formula & space group & case & method & remark & result \\
\hline
Cr1 Ru1 Ta6 & I4/mmm & iron incorporated on the ruthenium sublattice (FeRu), site fraction 1/4 & HSE12s & - & density of states within about 0.4 eV of the Fermi energy 0.566 states/eV per atom \\
ordered Hf$_{0.5}$Zr$_{0.5}$Si & Amm2 & arsenic incorporated on the silicon sublattice (AsSi) (next to 4 Hf, 2 Si and 3 Zr), site fraction 1/12 & SevenNet-l3i5 (machine-learned potential) & - & energy of substitution 0.24 eV \\
Pt1 W3 & Pm-3n & - & BEEF-vdW & - & density of states within about 0.4 eV of the Fermi energy 0.926 states/eV per atom \\
Au2 Sn4 Sr3 & C2/m & - & DFT-PBEsol & - & Θ$_{D}$ (elastic) 202.2 K \\
AgInTe2 & I-42d & Cd substituting for In, 1 in 8 & r²SCAN+rVV10 & doubtful & energy of substitution 0.48 eV \\
At1 P1 Sr2 & R-3m & neutral astatine-on-strontium antisite defect (AtSr), 28-atom supercell, elemental reference states & DFT-r2SCAN & - & E$_{form}$ 3.93 eV \\
Ca1 O4 Sb2 & C2/m & 2D form, thickness of 2 layers & r²SCAN+D3(BJ) & - & cleavage energy 0.35 J/m2 \\
MgMn2F6 & R-3 & (0001) surface, 10.1 Å film & SCAN+rVV10 & - & calculated band gap 3.23 eV \\